First-principles data

- Pt2SnS6 (space group No. 162): HSE06+D3 magnetic moment per atom 0.0 μB/atom
- Ca6MoTeO12 (space group No. 148): r2SCAN magnetic moment per atom 0.0 μB/atom
- KTlCr2F6 (space group I422): r2SCAN+U magnetic moment per atom 0.0 μB/atom
- LiCoP2O7 (space group No. 1): r2SCAN+U magnetic moment per atom 0.0 μB/atom
- La2CuFeO6 (space group No. 14): r2SCAN magnetic moment per atom 0.0 μB/atom
- Sr2V3O9 (space group No. 4): r2SCAN+rVV10 magnetic moment per atom 0.0 μB/atom
- NaBeBN2 (space group Pbcm): r2SCAN magnetic moment per atom 0.0 μB/atom
- zinc-blende BeSe: r2SCAN+rVV10 magnetic moment per atom 0.0 μB/atom
- BeSn(BO3)2 (space group No. 148): r2SCAN magnetic moment per atom 0.0 μB/atom
- NaBH4 (space group No. 137): r2SCAN magnetic moment per atom 0.0 μB/atom
- BaMgNH (space group No. 129): r2SCAN magnetic moment per atom 0.0 μB/atom
- BaMgTiS4 (space group No. 82): PBE magnetic moment per atom 0.0 μB/atom
- NaOH (space group P21/c): r2SCAN magnetic moment per atom 0.0 μB/atom
- KLaCu2As2 (space group No. 12): r2SCAN magnetic moment per atom 0.0 μB/atom
- tetragonal TlS (space group I4/mcm): r2SCAN magnetic moment per atom 0.0 μB/atom
- Cr2O5 (space group C2/c): r2SCAN+U magnetic moment per atom 0.0 μB/atom
- ScVO4 (space group No. 151): r2SCAN magnetic moment per atom 0.0 μB/atom
- P2S9 (space group P1): r2SCAN+D4 magnetic moment per atom 0.0 μB/atom
- Ti3Ni3BeSi2 (space group No. 189): r2SCAN magnetic moment per atom 0.0 μB/atom
- Sn4SF6 (space group No. 146): rev-vdW-DF2 magnetic moment per atom 0.0 μB/atom
- VTcI6 (space group No. 157): r2SCAN+rVV10 magnetic moment per atom 0.0 μB/atom
- H3IO2 (space group P-1): r2SCAN+D4 magnetic moment per atom 0.0 μB/atom
- Eu(OH)2Br (space group No. 11): r2SCAN+rVV10 (remark: the magnetic order is undecided) magnetic moment per atom 1.0 μB/atom
- Sr2TaVO6 (space group Fm-3m): r2SCAN magnetic moment per atom 0.0 μB/atom